{"compound": "PdNi3", "space_group": "Pmmm, #47", "method": "PBEsol", "density of electronic states g(E) within roughly 0.2 eV on either side of the Fermi level [states/eV per atom]": 1.655, "spin polarization near the Fermi level [%]": -78.69, "shear modulus (VRH average) [GPa]": 87.34, "VRH Young's modulus [GPa]": 231.0, "maximum site-projected spin moment [μ_B]": 0.698}
{"compound": "Sc2Ge2Se5", "space_group": "P-3m1, #164", "system": "sheet, 2 layers thick", "method": "rVV10", "electron affinity [eV]": 5.06}